{"compound": "β-W(110) on a monoclinic arsenic triselenide (010) substrate", "method": "r2SCAN+rVV10", "remark": "this method failed a lab check: work of separation", "work per unit area to separate the interface into two free surfaces [J/m2]": 3.22}
{"compound": "cubic LuPd(110) on a double perovskite tricalcium tungstate (10-1) substrate", "method": "r2SCAN+rVV10", "remark": "this method failed a lab check: work of separation", "work per unit area to separate the interface into two free surfaces [J/m2]": 2.20}
{"compound": "perovskite Ti3AlC(100) on a cubic cobalt chromite (100) substrate", "method": "r2SCAN+rVV10", "remark": "this method failed a lab check: work of separation", "work per unit area to separate the interface into two free surfaces [J/m2]": 3.81}
{"compound": "α-Pt2Si(101) on a tetragonal Sr4P2O(001) substrate", "method": "r2SCAN+rVV10", "remark": "this method failed a lab check: work of separation", "work per unit area to separate the interface into two free surfaces [J/m2]": 1.57}